First-principles data

Task: estimate the DFT-PBEsol result for AlGeTaO6 (P42nm).
Answer: hole effective mass m_h* harmonically averaged over directions 1.620 mₑ